Computed values

* Cu1 Rh1 Ti6 (I4/mmm): PET-MAD-S 1.6 (machine-learned potential) lowest optical phonon frequency at Γ (imaginary shown as negative) 90.34 1/cm
* Sr2Ag (Pnma): PET-OMAD-S (machine-learned potential) volume 36.5 Å³ per atom
* Pt2 Rh1 (I4<sub>1</sub>/amd), (001)-oriented surface, 11.6 Å thick: WC (remark: doubtful: it includes the strain energy of another functional's geometry) surface formation energy 2.57 J/m^2
* K2SiP2 (Ibam), Na substituting for K, 1 in 12: HSE06 calculated widest DOS gap near the Fermi level E<sub>F</sub> 1.929 eV, calculated energy of the lowest unoccupied state relative to the highest occupied state 1.929 eV
* Ag4SnSe5 (I4/m), neutral Ag-on-Sn antisite, 40-atom cell, from the pure elements: optPBE-vdW (remark: doubtful: it includes the strain energy of another functional's geometry) energy of formation 1.04 eV
* In1 Pd2 Th2 (P4/mbm), neutral V<sub>In</sub>, 30-atom host supercell: HSE06 DOS within ~0.4 eV of E<sub>F</sub> 0.582 states/eV per atom
* Cu1 Mg1 Pt1 Sc1 (F-43m), neutral V<sub>Cu</sub>, 32-atom host supercell: r²SCAN mean radial shift ⟨Δr⟩ of the defect's first neighbours (negative if inward) -0.032 Å, largest host-atom relaxation distance 0.071 Å
* Co3 Fe4 Ni2 Pt1 (Amm2): PBEsol longitudinal wave velocity of the polycrystalline aggregate 5.584 km/s, S-wave velocity of the polycrystalline material 2.968 km/s, Debye temperature from elastic constants 440.7 K